DFT results

compound & case & theory & remark & lowest-formation-energy charge state at the VBM of monoclinic HfO$_2$ [e] & stable charge state for a Fermi level at the conduction band bottom of monoclinic HfO$_2$ [e] \\
\hline
vacancy on an O site with 2 Al taking the place of 2 neighbouring Hf near the monoclinic HfO$_2$(001)/a-SiO$_2$ interface & 0.2 Å into the monoclinic HfO2 from interface 1 & HSE06 & one site in one model; shallow levels aren't counted; a nearby site is lower; a lower state of another sort isn't counted; includes a wider rearrangement of the stack; its depth differs with its charge & 2 & -2 \\